Calculated properties

r2SCAN+rVV10 gives a neutral Te atom on Ge's site in Ge(001)-(2×1):H (slab model with a 1.28 nm² lateral cell) (remark: this method missed its lab check; includes a rearrangement of the surface) a third-layer segregation energy under a dimer row, referenced to the ninth layer, negative if favourable of -0.88 eV. HSE06-D3(BJ)//r2SCAN+rVV10 predicts that a neutral Pb atom on Si's site in clean Sb-terminated Si(001)-(2×1) (slab model with a 2.36 nm² lateral cell) (remark: r2SCAN+rVV10 missed its lab check; includes a rearrangement of the surface) has a third-layer segregation energy under a dimer row, referenced to the ninth layer, negative if favourable of 0.21 eV. RPBE//r2SCAN+rVV10 predicts that a neutral Al atom on Si's site in clean As-terminated Si(001)-(2×1) (slab model with a 2.36 nm² lateral cell) (remark: r2SCAN+rVV10 missed its lab check; includes a rearrangement of the surface) has a third-layer segregation energy under a dimer row, referenced to the ninth layer, negative if favourable of 0.20 eV. RPBE//r2SCAN+rVV10 gives a neutral Te atom on Si's site in biaxially strained H-covered Si(001)-(2×1), ε = −1.5% (slab model with a 2.29 nm² lateral cell) (remark: r2SCAN+rVV10 missed its lab check; includes a rearrangement of the surface) a third-layer segregation energy under a dimer row, referenced to the ninth layer, negative if favourable of -0.31 eV.